Computed values

MgFe2O4 (space group Imma) by revPBE+D3 (remark: D3 may have made this false) => formation enthalpy -1.7 eV per atom [experiment: MgFe2O4 (Fd-3m): formation enthalpy = -1438 kJ/mol (298 K)]
sodium indate (NaInO2) (space group R-3m) by vdW-DF2 => formation enthalpy -1.8 eV per atom
theta-copper dialuminide by HSEsol => formation enthalpy -0.2 eV per atom [experiment: formation enthalpy = -9.75 kcal/mol (298 K)]
lorándite AsS2Tl by vdW-DF3-opt2 => formation enthalpy -0.3 eV per atom
AgVO2(IO3)2 (space group Pccn) by DFT-LDA => formation enthalpy -1.1 eV per atom
CsSe3YZn (space group Cmcm) by BLYP => formation enthalpy -1.5 eV per atom
C40 CrSi2 (space group P6222) by vdW-DF2 => formation enthalpy 0.1 eV per atom [experiment: formation enthalpy = -23.1 kcal/mol (298 K)]
BaSO4 (space group Pnma) by vdW-DF-cx => formation enthalpy -2.4 eV per atom [experiment: formation enthalpy = -1473.2 kJ/mol (298 K)]